Task: estimate the DFT (LDA) result for SnGeSe2 (Pmc21, orthorhombic).
Answer: volume per atom 24 Å3/atom